Calculated properties

We ran rev-vdW-DF2 on the cyclo[CCHCHCCHCH] surface species on tungsten (110) and found that its shortest C-W distance (adsorbate C, surface W) is 2.13 Å and its maximum C-C bond length within the adsorbate is 1.49 Å.